DFT results

With r2SCAN with HSE06 band edges, we obtain for interstitial B in Al3BC3 (P63cm) (remark: further charges may be stable) a number of unpaired electrons in the +3 charge state of 0.00, a number of unpaired electrons in the +2 charge state of 1 and a number of unpaired electrons in the +1 charge state of 0.00.